Calculations on Ag4Si2SeSTe4 (Cm) with LDA (remark: doubtful: it includes the strain energy of another functional's geometry) yield an energy of mixing from Ag2SiSeTe2 and Ag2SiSTe2 in the Cmc21 structure of 0.604 meV/atom.